With r2SCAN with HSE06 band edges, we obtain for interstitial Pd (Pd<sub>i</sub>) in normal spinel magnesium aluminum oxide (under the most favourable growth conditions for the dopant, Δμ_Pd = 0 eV relative to the elemental phase) (remark: a lower state may be missing; not checked against measurements) a formation energy with Fermi level at valence band top (charge +2) of 0.58 eV, a formation energy with Fermi level at valence band top (charge +1) of 3.62 eV, a formation energy with Fermi level at valence band top (charge 0) of 7.64 eV, a formation energy with Fermi level at valence band top (charge -1) of 14.39 eV, a formation energy with Fermi level at valence band top (charge -2) of 20.48 eV and a formation energy with Fermi level in mid gap of 7.21 eV.